Simulation summary

| compound | symmetry | system | functional | remark | result |
|---|---|---|---|---|---|
| InGaZnO4 in the amorphous phase | - | O atom (bonded to 2 In, 1 Ga and 1 Zn; 3.15 Å from the defect) at an O vacancy holding two H (charge 0; as two H on metals; the missing O was bonded to 1 Ga and 3 Zn; nearest metals Zn at 1.7 Å, Zn at 1.9 Å, Zn at 2.5 Å, Ga at 3.1 Å and In at 3.4 Å) | r²SCAN | not checked against measurements; a learned potential made the glass; with the core hole its sign may differ | initial-state O 1s core-level shift (CLS) from the mean O binding energy in the defect-free film -0.43 eV; initial-state O 1s core-level binding energy shift relative to the same atom in the defect-free structure -0.10 eV |
| Al7BN8 | Cm, monoclinic | In_B defect, chemically ordered alloy | G0W0@r²SCAN + r²SCAN relaxation energies | a charge may not be stable; the carriers may be the host's own; the host's gap may be too narrow; not converged with the cell's size; not checked against measurements | (2-/0) charge transition level above the VBM 5.18 eV |
| Si(100)-(2×1):H,OH with one of each on every dimer and all OH along the same edge of the row | - | C atom (in C5H8O2; bonded to O and 2 C, and to Si of the surface) of reacted acetylacetone (enol) (inserted into a surface Si-Si bond), at a coverage of 0.85/nm² | HSE06 ΔSCF on r²SCAN+rVV10 geometries | other products may be lower | binding energy E_b of the carbon 1s level with respect to the vacuum level of the surface without adsorbates (calibrated to one measured line) 290.70 eV |
| adatom of nickel on the CsCl-type NiAl(211) surface terminated by both Al and Ni atoms | - | bulk-terminated surface | RPBE | the same calculation in r2SCAN missed its lab check on pure metals' adatoms; its lowest form is Ni on Al's site plus Al adatom | diffusion barrier E_m along [01-1] 0.91 eV; E_a of diffusion ∥ [01-1], formation energy included, stoichiometric crystal at 300 °C 1.49 eV; E_TS − E(lowest metastable state) on the migration path along [01-1] 0.77 eV; E_saddle (along [01-1], relative to the unreconstructed defect) 0.85 eV; E_m⊥, migration barrier perpendicular to the [01-1] direction 0.62 eV; E_f + E_m, diffusion ⊥ [01-1], stoichiometric, 300 °C 1.20 eV |
| otherwise H-covered 4H-SiC(000-1) with bilayer steps | - | reaction BH3(g) → BH2* + H* (dissociative adsorption; BH2 goes to the C atom and H to the Si atom) at an atom of a step's edge and a top atom bonded to it (bare Si and bare C), 2.62 nm² cell | r²SCAN+rVV10 | - | transition-state interatomic distance of the B–C bond made in the reaction 1.70 angstrom; transition-state interatomic distance of the H–Si bond made in the reaction 2.53 angstrom; d(B–H) at the TS (bond cleaved) 1.25 angstrom; lower bound on the magnitude of the imaginary frequency at the transition state 153 cm⁻¹ |
| SiClN(C(CH3)(NCH3))(CH3)* → SiN(C(CH3)(NCH3))(CH3)* + Cl* on the Si-terminated IrSi(011) surface (b < a < c) | - | - | harmonic transition-state theory on rev-vdW-DF2 | this method missed its lab check on barriers; the saddle has no imaginary mode on a rigid slab | 200 °C forward rate constant, log10(k/s⁻¹) 7.0; 300 °C forward rate constant, log10(k/s⁻¹) 7.9; 400 °C forward rate constant, log10(k/s⁻¹) 8.5; log10(k_rev/s⁻¹) at 300 °C, per site at unit coverages 7.2 |
| gas-phase DEA reaction NH2I + e⁻ → NHI + H⁻ | - | - | B2GP-PLYP-D3(BJ)//ωB97X-D3(BJ) | not checked against measurements | thermochemical threshold at 0 K 3.47 eV |
| hydroxylated monoclinic ZrO2(-111), with 4.5 bridging OH per nm² | - | reaction Ru(chd)(CO)3 → RuC9H8O3* (in which its C bonds to the surface's O; Ru(chd)(CO)3 = tricarbonyl(1,3-cyclohexadiene)ruthenium), 1.33 nm² cell | r²SCAN+rVV10 | - | Bader net atomic charge of the reacting C at the saddle point 0.97 e |
| bare Cu(111) versus bare amorphous Al2O3 | - | initial uptake of HfCl4 after the inhibitor (dimethylamino)trimethylsilane (100 Pa; a full layer wherever it stays), precursor gas at 10 Pa | transition-state theory on rev-vdW-DF2//r²SCAN+rVV10 (no better than guessing on published processes) | this method missed its lab check on sticking probabilities; first steps on ideal surfaces, not a film's selectivity; one patch of a glass that a learned potential made; the limits are for a further step that takes 1 s or no time; this approach missed its lab check on selectivity; uptake on bare Al2O3 may be too high | lower limit of log10 of the uptake rate on Cu(111) over that on bare Al2O3 (150 °C) -8.8; lower limit of log10 of the uptake rate on Cu(111) over that on bare Al2O3 (250 °C) -10.2; lower limit of log10 of the uptake rate on Cu(111) over that on bare Al2O3 (350 °C) -11.1; upper limit of log10 of the uptake rate on Cu(111) over that on bare Al2O3 (150 °C) 0.0; upper limit of log10 of the uptake rate on Cu(111) over that on bare Al2O3 (250 °C) 0.0; upper limit of log10 of the uptake rate on Cu(111) over that on bare Al2O3 (350 °C) 6.0 |
| gas-phase reaction HfCp2Cl2 + cyclo[NHSiH2NHSiH2] → Hf(NHSiH2NHSiH2(cyclo[CHCHCHCHCH]))CpCl2 | - | second reactant: a molecular model of a silazane ring of two Si; surface modeled: silicon nitride | ωB97X-D3(BJ) | the new group bends back onto the metal, which a surface may not allow | interatomic distance of the former Hf–C bond in the product 4.48 angstrom; Mayer bond order of the broken Hf-C bond in the product 0.00; Hf-N distance in the product (new bond) 2.09 angstrom; Mayer bond order of the product's new hafnium–nitrogen bond 0.97; Si-C distance in the product (new bond) 1.89 angstrom; Mayer bond order of the product's new silicon–carbon bond 0.94 |
| Ru | P63/mmc, hexagonal | freestanding 0.64 nm thick membrane with (0001) surface orientation, made, 3 atomic layers thick, top surface covered by an ordered chlorine overlayer at 7.9 atoms nm⁻² | r²SCAN | this method missed its lab check on elements' work functions | work function Φ averaged over both faces 5.20 eV |
| the gas-phase dissociative ionization e⁻ + Ti(C5Me5)(OMe)3 → Ti(C5Me5)(OMe)2⁺ + OCH3 + 2 e⁻ | - | - | ωB97M-V//ωB97X-D3(BJ) | not checked against measurements | thermochemical threshold at 0 K 9.53 eV |
| Se atom at an interstitial site inside a suspended 2H-WSe2 monolayer | - | - | r²SCAN+rVV10+SOC | the same atoms are lower as another defect; such values missed their lab check | (+/2+) charge transition level above the VBM -0.51 eV; (+/2+) charge transition level below the CBM 1.93 eV; vacuum-referenced (+2/+1) charge transition level -5.60 eV; (0/+) charge transition level above the VBM 0.35 eV; (0/+) charge transition level below the CBM 1.06 eV; vacuum-referenced (+1/0) charge transition level -4.74 eV |
| polar orthorhombic (Pca21) ZrO2 with Sc on 3.12% of the cation sites and Ta on 3.12% of the cation sites | - | stress-free, one quasi-random Zr30ScTaO64 cell, single domain, axis 1 the long one and 3 along the polarization as counted from fluorite | r²SCAN+rVV10 | not checked against measurements | stiffness matrix element C11 374 GPa; stiffness matrix element C22 387 GPa; stiffness matrix element C33 375 GPa; stiffness matrix element C23 125 GPa; stiffness matrix element C13 109 GPa; stiffness matrix element C12 145 GPa |
| TaCl4(a) → TaCl3(a) + Cl(a) on the Al-terminated (110) face of Al3Ta | - | - | harmonic transition-state theory on r²SCAN+rVV10//rev-vdW-DF2 | the same calculation in rev-vdW-DF2 missed its lab check on barriers; the program warned about an electronic state | 200 °C forward rate constant, log10(k/s⁻¹) 6.2; 300 °C forward rate constant, log10(k/s⁻¹) 7.4; 400 °C forward rate constant, log10(k/s⁻¹) 8.2 |
| Ta | Im-3m, cubic | W replacing Ta at the coherent twin interface with (112) twin plane, after a lateral shift from the ideal structure | r²SCAN | - | QTAIM charge of W in the site adjacent to the fault plane -0.90 e; shortest interatomic distance from W at the site adjacent to the fault plane (closest site) 2.785 angstrom; Bader charge of W far from the fault -0.94 e; W nearest-neighbour distance far from the fault plane 2.813 angstrom; relaxation volume far from the fault -2.5 Å^3 |
| the aqueous conversion of [Co(C5H10NO2S)(H2O)3]⁺ (octahedral, quartet, ligand bound by 1 amine N, 1 carboxyl O and 1 thioether S) to [Co(C5H10NO2S)(H2O)2]⁺ (square pyramidal, quartet, ligand bound by 1 amine N, 1 carboxyl O and 1 thioether S) | - | balanced by liquid water; ligand, in any protonation state: L-methioninate | ωB97M-V/SMD//B3LYP-D4 with no outer waters | not checked against measurements | standard Gibbs energy change (ΔG°, 25 °C) 19.4 kJ mol⁻¹ |
| Si3N4 glass | - | one Ar atom, in a ring of 6 Si and 6 N atoms at the bottleneck of a single cell, with a closest contact of 2.24 Å (Ar–Si), centered 1.3 Å from the nearest atom in the unperturbed amorphous structure | r²SCAN+rVV10 | a learned potential made the glass; bonds of the glass change; a lower path may be missing | hop length d over the migration barrier 5.3 angstrom; greatest start-to-end displacement of an atom of the glass matrix in the activated hop 0.9 angstrom; diffusion barrier of that individual hop from its less stable site, with coarser settings 3.51 eV; diffusion barrier of that individual hop from its more stable site, with coarser settings 3.77 eV |
| gas-phase dissociative electron attachment e⁻ + TaCl4(NMe2) → TaCl4⁻ + NMe2 | - | - | r²SCAN-D4//ωB97X-D3(BJ) | not checked against measurements; a ground state's spin is unsure | thermochemical threshold at 0 K 1.44 eV |
| the gas-phase dissociative ionization e⁻ + Te(SiMe3)Cl → TeCl⁺ + SiMe3 + 2 e⁻ | - | - | B2GP-PLYP-D3(BJ)//ωB97X-D3(BJ) | not checked against measurements | thermochemical threshold at 0 K 11.70 eV |
| polar orthorhombic ZrO2 (space group 29) with cation-site Ga at 6.25% and compensating O vacancies on 1.56% of the O sublattice | - | (001)-oriented film, ε = +1% (biaxial), one Zr30Ga2O63 special quasirandom structure, monodomain, x1 along the long cell axis, x3 along P referenced to fluorite | PBEsol | not checked against measurements | clamped-film piezoelectric coefficient d33,f along the film normal -4.46 pm/V |
| alpha-As2Te3 | C2/m, monoclinic | C_Te defect, Wyckoff letter i, multiplicity 4, bonded to 3 As, mean bond length 2.80 Å | r²SCAN+rVV10 | this charge state isn't settled | shortest C–As separation, defect charge +2 1.86 angstrom; off-center distance of the C dopant, charge state +2 2.27 angstrom; shortest C–As separation, defect charge 0 1.85 angstrom; off-center distance of the C dopant, charge state 0 2.08 angstrom; shortest C–As separation, defect charge -2 1.91 angstrom; off-center distance of the C dopant, charge state -2 0.86 angstrom |
| the gas-phase dissociative ionization e⁻ + 2-C4F8 → CF3CFCFCF2 + F⁺ + 2 e⁻ | - | parent molecule: (E)-octafluoro-2-butene | ωB97M-V//ωB97X-D3(BJ) | - | thermochemical threshold at 0 K 22.28 eV |
| ZrO2(-111) (monoclinic, fluorinated surface, 18.0 F/nm²) | - | reaction Zr(NMe2)2* + F* + Ga(NMe2)3(g) → Zr(NMe2)3* + GaF(NMe2)2(g) at a top Zr atom (originally bonded to already come out onto the surface, 6.4 Å from its site, and has 6 F), reconstructed surface, 1.33 nm² cell | HSE06-D3(BJ)//r²SCAN+rVV10 | not checked against measurements; includes a rearrangement of the surface; the surface has many rebuilt forms, and lower ones may exist; the surface is metastable, as it has a lower form | reaction energy for uptake of the ligand 0.63 eV |